Computed values

monoclinic HfO2 [P21/c], N on O's site, charge 0, spin 1/2, on the O site with 3 Hf at a mean 2.08 Å, about C1 symmetry, nucleus: O with 3 Hf at 2.03 to 2.15 Å, 2.78 Å from the atom with the most spin | HSE06 (remark: this charge is never the stable one) | smallest-magnitude principal value of the ¹⁷O hyperfine tensor: -6.10 MHz | ¹⁷O HFC principal value A_ii (second largest in magnitude): -6.38 MHz | ¹⁷O A-tensor eigenvalue of largest magnitude: -22.6 MHz | core-polarization contribution to the ¹⁷O isotropic hyperfine coupling constant: 4.38 MHz
α-quartz SiO₂, complex of As at the Si position and a H interstitial defect (As_Si–Hᵢ), charge +1, spin 1/2, about C1 symmetry, nucleus: O with 2 Si at 1.60 to 1.61 Å, 4.13 Å from the atom with the most spin | HSE06 (remark: this charge is never the stable one) | smallest-magnitude principal value of the ¹⁷O hyperfine tensor: -2.62 MHz | ¹⁷O HFC principal value A_ii (second largest in magnitude): -2.71 MHz | ¹⁷O A-tensor eigenvalue of largest magnitude: -9.71 MHz | core-polarization contribution to the ¹⁷O isotropic hyperfine coupling constant: 1.77 MHz
α-Al2O3 [R-3c], C on Al's site, charge +2, spin 1/2, about C1 symmetry, nucleus: O with 3 Al at 1.77 to 1.86 Å, 2.73 Å from the atom with the most spin | HSE06 | smallest-magnitude principal value of the ¹⁷O hyperfine tensor: -0.01 MHz | ¹⁷O HFC principal value A_ii (second largest in magnitude): -0.05 MHz | ¹⁷O A-tensor eigenvalue of largest magnitude: -11.6 MHz | core-polarization contribution to the ¹⁷O isotropic hyperfine coupling constant: 2.89 MHz
beta-Ga₂O₃, native Ga interstitial (Gaᵢ), charge +2, spin 1/2, about Cs symmetry, nucleus: O with 3 Ga at 1.82 to 1.84 Å, 1.82 Å from the atom with the most spin | HSE06 (remark: this charge is never the stable one) | smallest-magnitude principal value of the ¹⁷O hyperfine tensor: -78.6 MHz | ¹⁷O HFC principal value A_ii (second largest in magnitude): -78.7 MHz | ¹⁷O A-tensor eigenvalue of largest magnitude: -103 MHz | core-polarization contribution to the ¹⁷O isotropic hyperfine coupling constant: 4.86 MHz
HfZrO₄ [Pc, #7], Cu at the Hf position (Cu_Hf), polar orthorhombic phase, Hf and Zr in alternate (001) planes, charge 0, spin 3/2, about C1 symmetry, nucleus: O with 1 Cu at 1.96 Å and 2 Zr at 2.03 to 2.15 Å, 1.96 Å from the atom with the most spin | HSE06 (remark: a lower, rearranged state exists) | smallest-magnitude principal value of the ¹⁷O hyperfine tensor: -7.18 MHz | ¹⁷O HFC principal value A_ii (second largest in magnitude): -7.94 MHz | ¹⁷O A-tensor eigenvalue of largest magnitude: -43.5 MHz | core-polarization contribution to the ¹⁷O isotropic hyperfine coupling constant: 10.1 MHz